Calculated properties

| compound | case | theory | remark | result |
|---|---|---|---|---|
| vacuum-separated Hf<sub>0.5</sub>Zr<sub>0.5</sub>O<sub>2</sub> (111) slab containing 5 cation planes and constructed from the non-centrosymmetric orthorhombic structure (space group Pca2_1) | polar axis c, Hf and Zr in alternate planes, with 3 NH3 taken up on each face per 45 Å² cell | r²SCAN+rVV10 | not checked against measurements | mean bond length in cation plane 1 from the P+ surface 2.136 angstrom; mean bond length in cation plane 2 from the P+ surface 2.133 angstrom; mean bond length in cation plane 3 from the P+ surface 2.133 angstrom; mean bond length in cation plane 4 from the P+ surface 2.134 angstrom; mean bond length in cation plane 5 from the P+ surface 2.146 angstrom |
| slab model of the tetragonal HfO<sub>2</sub> (112) surface (P42/nmc, free-standing, 8 cation layers) | indexed on a 3.6 × 3.6 × 5.2 Å cell, with 2 × (O replaced by 2 F) on each face per 36 Å² cell | r²SCAN+rVV10 | not checked against measurements; it may have no barrier to the lower form; only metastable | layer-averaged bond length for cation layer 1 (layer 1 at the face with the higher vacuum level) 2.015 angstrom; layer-averaged bond length for cation layer 2 (layer 1 at the face with the higher vacuum level) 2.131 angstrom; layer-averaged bond length for cation layer 3 (layer 1 at the face with the higher vacuum level) 2.117 angstrom; layer-averaged bond length for cation layer 4 (layer 1 at the face with the higher vacuum level) 2.125 angstrom; layer-averaged bond length for cation layer 5 (layer 1 at the face with the higher vacuum level) 2.127 angstrom; layer-averaged bond length for cation layer 6 (layer 1 at the face with the higher vacuum level) 2.118 angstrom |
| vacuum-separated ZrO<sub>2</sub> (100) slab containing 2 cation planes and constructed from the nonpolar orthorhombic structure (space group Pbcn) | indexed on a 5.0 × 5.6 × 5.2 Å cell, bare | r²SCAN+rVV10 | not checked against measurements; the Pbcn crystal isn't quite a minimum; the film left that phase as it relaxed, and what it became depends on the search | average bond length d<sub>avg</sub> in cation layer 1 from the surface (mean of both sides of the slab) 2.048 angstrom |